DFT results

Compound; Space group; System; Method; Remark; Result
TaNbSi4; Cm; -; MS2; doubtful: it includes the strain energy of another functional's geometry; ΔEf 0.04 eV atom⁻¹
monoclinic NaAgF₂; P2₁/m; -1% uniaxial deformation along [100]; CHGNet 0.3.0 (machine-learned potential); -; mean atomic volume 14.3 Å³ per atom